At the r2SCAN level, a neutral missing nitrogen atom in tetragonal Mn10Si9BN20 (I-4, #82) (at the N-rich extreme) shows a formation enthalpy of 1.91 eV.
According to r2SCAN+rVV10, a neutral missing oxygen atom in cubic BaSrPdTiO6 (F-43m, #216) (at the O-rich extreme) has a formation enthalpy of 2.03 eV.
At the r2SCAN level, a neutral missing oxygen atom in orthorhombic Ca2WTeO8 (Pnc2, #30) (at the O-rich extreme) shows a formation enthalpy of 2.39 eV.
At the r2SCAN level, a neutral missing carbon atom in hexagonal W7OsC8 (P-6m2, #187) (at the C-rich extreme) shows a formation enthalpy of 2.39 eV.
According to r2SCAN, a neutral O vacancy in Ag4ZrO5 (C2/m) (O-rich) has a formation enthalpy of 0.11 eV.
At the r2SCAN+U level, a neutral O vacancy in LiCrSiO4 (Imma) (O-rich) shows a formation enthalpy of 6.01 eV.
According to r2SCAN, a neutral missing iron atom in orthorhombic FeNi2Pd3 (Cmmm, #65) (at the Fe-rich extreme) has a formation enthalpy of 1.40 eV.
At the r2SCAN level, a neutral missing oxygen atom in orthorhombic YSc2O4 (Pnma, #62) (at the O-rich extreme) shows a formation enthalpy of 6.53 eV.
According to r2SCAN, a neutral missing palladium atom in monoclinic Pd5Pb3 (C2/c, #15) (at the Pd-rich extreme) has a formation enthalpy of 0.36 eV.
At the r2SCAN level, a neutral missing nitrogen atom in trigonal TiSi2N4 (P-3m1, #164) (at the N-rich extreme) shows a formation enthalpy of 3.19 eV.
According to r2SCAN, a neutral missing copper atom in hexagonal Pa2CuAu3 (P6/mmm, #191) (at the Cu-rich extreme) has a formation enthalpy of 1.14 eV.
According to r2SCAN+rVV10, a neutral Se vacancy in LiAcMo6Se6S2 (P1) (Se-rich) has a formation enthalpy of 3.10 eV.
At the r2SCAN level, a neutral missing oxygen atom in rhombohedral Ag7Nb8O24 (R3, #146) (at the O-rich extreme) shows a formation enthalpy of 0.80 eV.
At the r2SCAN level, a neutral O vacancy in LiScGeO4 (P4122) (O-rich) shows a formation enthalpy of 4.30 eV.
At the r2SCAN level, a neutral missing carbon atom in monoclinic Cr3SnC6SbTe2 (P2_1/m, #11) (at the C-rich extreme) shows a formation enthalpy of 7.79 eV.
According to r2SCAN+U, a neutral O vacancy in Ba2NiIrO6 (P3m1) (O-rich) has a formation enthalpy of 0.88 eV.
According to r2SCAN, a neutral Cu vacancy in Cu8Ni4Fe3AlS16 (P-4) (Cu-rich) has a formation enthalpy of 1.13 eV.
At the r2SCAN+rVV10 level, a neutral Te vacancy in LiIn4Al3As6Te2 (P-4m2) (Te-rich) shows a formation enthalpy of 3.12 eV.
At the r2SCAN level, a neutral missing aluminum atom in monoclinic Sc6Al4N3 (C2/m, #12) (at the Al-rich extreme) shows a formation enthalpy of 0.83 eV.
According to r2SCAN+rVV10, a neutral missing thallium atom in tetragonal KTlI4 (I4mm, #107) (at the Tl-rich extreme) has a formation enthalpy of 2.15 eV.
At the r2SCAN level, a neutral missing nitrogen atom in trigonal HfTi2Sn3B2O9N2 (P3, #143) (at the N-rich extreme) shows a formation enthalpy of 8.38 eV.
At the r2SCAN level, a neutral missing nitrogen atom in tetragonal Ti11Mo5N15 (P4mm, #99) (at the N-rich extreme) shows a formation enthalpy of 0.74 eV.
At the r2SCAN level, a neutral missing copper atom in tetragonal CuZn2NiS4 (I-42m, #121) (at the Cu-rich extreme) shows a formation enthalpy of 1.80 eV.
According to r2SCAN, a neutral missing silver atom in trigonal Ag3TiCl6 (P-31c, #163) (at the Ag-rich extreme) has a formation enthalpy of -0.18 eV.
At the r2SCAN level, a neutral missing nickel atom in tetragonal Ni2Pd3Be3 (P4/mmm, #123) (at the Ni-rich extreme) shows a formation enthalpy of 1.91 eV.
According to r2SCAN, a neutral missing cobalt atom in cubic Sc3Co4Al8 (Fm-3m, #225) (at the Co-rich extreme) has a formation enthalpy of -0.25 eV.
According to r2SCAN+D4, a neutral S vacancy in WS (P63/m) (S-rich) has a formation enthalpy of 2.97 eV.
At the r2SCAN+U level, a neutral missing oxygen atom in monoclinic LiFeAs2O7 (C2, #5) (at the O-rich extreme) shows a formation enthalpy of 2.40 eV.
According to r2SCAN, a neutral missing nitrogen atom in orthorhombic Sc2ZrN3 (Immm, #71) (at the N-rich extreme) has a formation enthalpy of 4.39 eV.
At the r2SCAN level, a neutral missing oxygen atom in tetragonal Ba2ThTaO6 (I4/m, #87) (at the O-rich extreme) shows a formation enthalpy of 6.35 eV.
According to r2SCAN+rVV10, a neutral missing silver atom in tetragonal LiTl5Ag4S10 (I-4, #82) (at the Ag-rich extreme) has a formation enthalpy of 1.07 eV.
According to r2SCAN+U, a neutral Ni vacancy in Ni15MnO16 (Immm) (Ni-rich) has a formation enthalpy of 1.46 eV.